DFT results

Within DFT-LDA, Ni<sub>6</sub>Ge<sub>2</sub>Si in P-62m ((0001) in-plane biaxial strain of +1%) is found to have a density of states within about 0.2 eV of the Fermi energy of 0.351 states/eV per atom.